Simulation summary

HSE run on monoclinic HfO2 (space group P2_1/c, No. 14), S_O defect, O site with 3 Hf ligands, mean bond length 2.08 Å, net spin moment 1 μB when the charge is +1 and 0 μB when it is 0 (remark: it has rearranged away from the named sites; one charge is never the lowest (negative U)) finished: transition level above valence band (+1/0) = 1.55 eV, transition level below conduction band (+1/0) = 4.17 eV
RPBE//r2SCAN+rVV10 run on bare amorphous Al2O3 surface, reaction Al* + 3 CF3COOH(g) → Al vacancy holding 3 H + Al(CF3COO)3(g) at a top Al atom (originally bonded to 3 O), lateral cell area of 1.11 nm² (remark: r2SCAN+rVV10 missed its lab check on which materials etch; one patch of a glass that a learned potential made) finished: overall reaction energy per atom removed = -1.94 eV